DFT results

Crystal; Space group; Functional; Bulk modulus K [GPa]
Co2Ni2GeSi3; Pm; MACE-MPA-0 (machine-learned potential); 165